InGa₅AlSb₇ (space group No. 8), neutral antisite antimony on the gallium sublattice (site 4 of 5), 28-atom cell, from the pure elements / optB88-vdW (remark: doubtful: it includes the strain energy of another functional's geometry) / formation energy E_f: 1.86 eV
Mg2RuGa3 (space group R-3m), neutral Mg vacancy, 24-atom cell, from the pure elements / PBEsol / formation energy E_f: 1.42 eV
Y₃PdZn₃Ge₂ (space group No. 157), neutral antisite zinc on the germanium sublattice, 54-atom cell, from the pure elements / mBEEF (remark: doubtful: it includes the strain energy of another functional's geometry) / formation energy E_f: 1.22 eV
V₂Ir₃Zn (space group No. 123), neutral vanadium monovacancy, 24-atom cell, from the pure elements / optB88-vdW (remark: doubtful: it includes the strain energy of another functional's geometry) / formation energy E_f: 2.13 eV
Nb₁₄WZn (space group No. 123), neutral antisite tungsten on the niobium sublattice (site 1 of 5), 32-atom cell, from the pure elements / BEEF-vdW (remark: doubtful: it includes the strain energy of another functional's geometry) / formation energy E_f: -0.04 eV
Si7Ge2Sn5 (space group P1), neutral Si-on-Sn antisite (site 3 of 5), 42-atom cell, from the pure elements / vdW-DF-cx (remark: doubtful: it includes the strain energy of another functional's geometry) / formation energy E_f: -0.03 eV
InAl₃AsSb₃ (space group No. 6), neutral indium monovacancy, 32-atom cell, from the pure elements / PET-OMat-S (machine-learned potential) / formation energy E_f: 2.08 eV
Ti₅Nb₂Au (space group No. 139), neutral titanium monovacancy (next to 8 Ti), 32-atom cell, from the pure elements / r²SCAN / formation energy E_f: 1.34 eV
Hf4ZnInN2 (space group P-6m2), neutral In-on-Zn antisite, 32-atom cell, from the pure elements / MACE-MPA-0 (machine-learned potential) / formation energy E_f: -0.15 eV
In5GaP4Sb2 (space group Cm), neutral In vacancy (site 1 of 5), 36-atom cell, from the pure elements / r²SCAN / formation energy E_f: 2.18 eV
Al₃PAs₂ (space group No. 119), neutral interstitial phosphorus, 30-atom cell, from the pure elements / HSE06 (remark: doubtful: it includes the strain energy of another functional's geometry) / formation energy E_f: 3.55 eV
Ga7PAs5Sb (space group Cm), neutral As vacancy (site 2 of 5), 42-atom cell, from the pure elements / LDA (remark: doubtful: it includes the strain energy of another functional's geometry) / formation energy E_f: 3.44 eV